{"formula": "Fe2Al3", "sg": "I4/mmm", "xc": "RPA@r²SCAN", "E_f [eV/atom]": -0.28}